First-principles data

Task: estimate the r2SCAN+rVV10 result for the (101) surface of Tl3GeTe3 in P-1.
Answer: surface energy 0.26 J/m²

Task: estimate the r2SCAN result for BaGaAlO4 (barium gallium aluminum oxide) in C2, no. 5.
Answer: energy of formation -2.88 eV per atom

Q: What does r2SCAN give for a (310) slab of Rb-Pt-Ga compound RbPt4Ga4 in I4/m, no. 87?
A: The work function is 3.88 eV.

Task: estimate the r2SCAN+rVV10 result for Sc4Bi2O (scandium bismuth oxide) in I4/mmm, no. 139.
Answer: volume 20.8 Å³ per atom